1. α-cristobalite SiO2(101) with 4.9 single silanols per nm², band of the Mo-O stretch of O bonded to Mo and Si (mixed with the Si-O stretch of O bonded to Mo and Si; one mode per cell) at the reacting site before the step O-MoCl4* + H2S → O-MoCl3(SH)* + HCl (earlier: MoCl5 binds at O-H and loses Cl as HCl), 1.6 nm² cell: DFT (PBEsol) (remark: not checked against measurements) infrared band strength per cell for out-of-plane polarisation 410 km/mol
2. amorphous InGaZnO4 slab bearing 6.9 OH per square nanometer of surface, band of the bend of OH bonded to Ga (the higher in wavenumber of 2 such; one mode per cell) at the reacting site before the step O-H* + MoO2Cl2 → O-MoO2Cl* + HCl, 1.2 nm² cell: rev-vdW-DF2 (remark: not checked against measurements; one small patch, and a learned potential made the glass) infrared band strength per cell for out-of-plane polarisation 12 km/mol
3. bare Mo(110), band of the in-plane vibration of H bonded to three Mo (mixed with the up-and-down vibration of H bonded to three Mo; the 3rd highest in wavenumber of 3 such; 2 modes per cell) at the reacting site after the step SiH3* → SiH2* + H* (earlier: SiH4 dissociates at its bond to H), 1.1 nm² cell: DFT (PBEsol) (remark: not checked against measurements; the product may have lower forms) infrared band strength per cell for out-of-plane polarisation 0.2 km/mol
4. otherwise H-terminated Si(110), band of the bend of SiH bonded to Ge and two Si (2 modes per cell) at the reacting site before the step Br* + H* → HBr(g) (at two bonded surface atoms (Ge-Br and Ge-H)), 1.3 nm² cell: r²SCAN+rVV10 (remark: not checked against measurements) infrared band strength per cell for out-of-plane polarisation 1.7 km/mol
5. β-Si3N4(0001) with surface densities of 6.0 nm⁻² for NH2 and 6.0 nm⁻² for NH, band of the bend of NH bonded to two Si (the higher in wavenumber of 2 such; one mode per cell) at the reacting site before the step N-MoF5* + NH3 → N-MoF4(NH2)* + HF (earlier: MoF6 binds at N-H and loses F as HF; one surface proton had also moved), 1.5 nm² cell: rev-vdW-DF2 (remark: not checked against measurements) infrared band strength per cell for out-of-plane polarisation 5.2 km/mol
6. bare Co(0001), band of the skeletal bend at C bonded to two C, Co and N (mixed with the skeletal bend at CH bonded to two C and Co; the 2nd highest in wavenumber of 3 such; one mode per cell) at the reacting site after the step aniline → NHPh* + H* (aniline dissociates at a bond to H), 0.8 nm² cell: DFT (PBEsol) (remark: not checked against measurements; the product may have lower forms) infrared band strength per cell for out-of-plane polarisation 0.9 km/mol
7. hydroxylated α-Al2O3(0001) surface with 15.3 bridging OH groups per nm², band of the O-H stretch of hydrogen-bonded OH bonded to two Al (the higher in wavenumber of 2 such; one mode per cell) at the reacting site after the step O-H* + O-HfCl3* → (O)2HfCl2* + HCl (earlier: HfCl4 binds at O-H and loses Cl as HCl), 1.4 nm² cell: r²SCAN+rVV10 (remark: not checked against measurements; the product may have lower forms) infrared band strength per cell for out-of-plane polarisation 0.0 km/mol
8. GaN(10-10), with one NH2 on each top Ga and one H on each top N, band of the rock of NH2 bonded to Ga (mixed with the wag of NH2 bonded to Ga and Hf; twist of NH2 bonded to Ga and Hf; the higher in wavenumber of 2 such; one mode per cell) at the reacting site after the step N-H* + HfCl4 → N-HfCl3* + HCl, 1.0 nm² cell: DFT (PBEsol) (remark: not checked against measurements; the product may have lower forms; rough, from few k-points) IR intensity per cell summed over both in-plane directions 79 km/mol
9. hydroxylated monoclinic HfO2(-111) with terminal and bridging OH densities of 2.3 and 2.3 nm⁻² respectively, band of the bend of OH bonded to Hf (one mode per cell) at the reacting site before the step O-H* + AlEt3 → O-AlEt2* + C2H6, 1.3 nm² cell: DFT (PBEsol) (remark: not checked against measurements; rough, from few k-points) IR intensity per cell summed over both in-plane directions 86 km/mol